- VRh6Sb in P4/mmm, No. 123: DFT (r2SCAN) electrons per atom (filled shells, V 3d) 3.7, band centre from the Fermi level (filled shells, V 3d) -2.44 eV, electrons per atom (filled shells, Rh 4d) 8.2, band centre from the Fermi level (filled shells, Rh 4d) -2.94 eV, electrons per atom (filled shells, Sb 5s) 1.5, band centre from the Fermi level (filled shells, Sb 5s) -10.43 eV
- LiLa3B2O8 in P-3m1: DFT (r2SCAN) electrons per atom (filled shells, O 2p) 4.8, band centre from the valence band top (filled shells, O 2p) -2.05 eV
- Ba(PF6)Cl in R3m, No. 160: DFT (r2SCAN) electrons per atom (filled shells, F 2p) 5.6, band centre from the valence band top (filled shells, F 2p) -4.32 eV
- CsNa3Sr4Cl12 in Im-3, No. 204: r2SCAN+rVV10 electrons per atom (filled shells, Cs 5p) 6.0, band centre from the valence band top (filled shells, Cs 5p) -5.75 eV, electrons per atom (filled shells, Cl 3p) 5.8, band centre from the valence band top (filled shells, Cl 3p) -0.77 eV
- KBeTiS3 in Cmcm: DFT (r2SCAN) electrons per atom (filled shells, K 3p) 6.0, band centre from the Fermi level (filled shells, K 3p) -14.86 eV, electrons per atom (filled shells, Ti 3d) 2.6, band centre from the Fermi level (filled shells, Ti 3d) -2.94 eV, electrons per atom (filled shells, S 3p) 4.8, band centre from the Fermi level (filled shells, S 3p) -3.93 eV
- Sc2Mg2Ag2AuZn in P-4m2: DFT (r2SCAN) electrons per atom (filled shells, Sc 3d) 2.2, band centre from the Fermi level (filled shells, Sc 3d) -1.78 eV, electrons per atom (filled shells, Ag 4d) 9.8, band centre from the Fermi level (filled shells, Ag 4d) -5.34 eV, electrons per atom (filled shells, Au 5d) 9.7, band centre from the Fermi level (filled shells, Au 5d) -5.07 eV
- MTT-type zeolite SiO2 in Pmmn, No. 59: DFT (r2SCAN) electrons per atom (filled shells, Si 3p) 0.9, band centre from the valence band top (filled shells, Si 3p) -4.78 eV, electrons per atom (filled shells, O 2p) 5.2, band centre from the valence band top (filled shells, O 2p) -2.89 eV
- C22H32N8O10PtS4 in P-1, No. 2: r2SCAN+rVV10 electrons per atom (filled shells, N 2p) 3.3, band centre from the valence band top (filled shells, N 2p) -7.06 eV, electrons per atom (filled shells, H 1s) 0.6, band centre from the valence band top (filled shells, H 1s) -7.24 eV, electrons per atom (filled shells, Pt 5d) 8.8, band centre from the valence band top (filled shells, Pt 5d) -2.29 eV
- La3RhPt8 in R-3m: DFT (r2SCAN) electrons per atom (filled shells, Pt 5d) 8.9, band centre from the Fermi level (filled shells, Pt 5d) -3.39 eV
- Sc8As3SeS4 in R-3m, No. 166: DFT (r2SCAN) electrons per atom (filled shells, Sc 3d) 1.9, band centre from the Fermi level (filled shells, Sc 3d) -3.44 eV, electrons per atom (filled shells, As 4s) 1.6, band centre from the Fermi level (filled shells, As 4s) -11.67 eV, electrons per atom (filled shells, As 4p) 4.1, band centre from the Fermi level (filled shells, As 4p) -3.45 eV
- Y4RuSe2 in Cmcm, No. 63: r2SCAN+rVV10 electrons per atom (filled shells, Y 4d) 2.0, band centre from the Fermi level (filled shells, Y 4d) -2.28 eV, electrons per atom (filled shells, Ru 4d) 7.5, band centre from the Fermi level (filled shells, Ru 4d) -1.69 eV, electrons per atom (filled shells, Se 4p) 4.6, band centre from the Fermi level (filled shells, Se 4p) -4.67 eV
- K2EuWO4(PO4) in Ibca, No. 73: DFT (r2SCAN) electrons per atom (filled shells, K 3p) 6.0, band centre from the valence band top (filled shells, K 3p) -11.42 eV, electrons per atom (filled shells, Eu 5d) 1.1, band centre from the valence band top (filled shells, Eu 5d) -3.33 eV, electrons per atom (filled shells, Eu 4f) 6.2, band centre from the valence band top (filled shells, Eu 4f) -0.81 eV